Calculated properties

* Ga<sub>3</sub>Rh<sub>2</sub>RuSc<sub>3</sub> (P-62m): r²SCAN quadrupole coupling size (Ga) 20.7 MHz, highest NQR line (Ga) 11.3 MHz
* C<sub>2</sub>H<sub>4</sub>N<sub>3</sub>O<sub>4</sub>PZn (Pca2<sub>1</sub>): r2SCAN+rVV10 mean Bader basin volume (Zn) 11.2 Å³, mean Bader basin volume (C) 8.3 Å³, mean Bader basin volume (P) 2.8 Å³, mean Bader basin volume (O) 16.4 Å³, mean Bader basin volume (N) 15.1 Å³, mean Bader basin volume (H) 3.5 Å³
* Sr2MgIn2 (C2/m): r²SCAN (remark: metallic, and in good metals electrons carry most of the heat) bulk over shear modulus 2.07, longitudinal sound speed 3.47 km/s, transverse sound speed 1.88 km/s, mean sound speed 2.10 km/s, Debye temperature 195 K, minimum lattice thermal conductivity 0.39 W/(m K)
* ordered Na<sub>0.5</sub>Li<sub>0.5</sub>BeF<sub>3</sub> (C2/c): r²SCAN quadrupole coupling size (Li) 0.183 MHz, highest NQR line (Li) 0.092 MHz, field gradient Vzz (Be) -0.24 ×10²¹ V/m², field gradient's asymmetry (Be) 0.13, quadrupole coupling size (Be) 0.307 MHz, highest NQR line (Be) 0.154 MHz